* InAl3P4 (No. 215), Fe_In defect, ordered alloy: r²SCAN shortest Fe–P bond length, q = 0 2.36 Å, distance of the Fe atom from the lattice site, charge 0 0.01 Å, shortest Fe–P bond length, q = -1 2.36 Å, distance of the Fe atom from the lattice site, charge -1 0.00 Å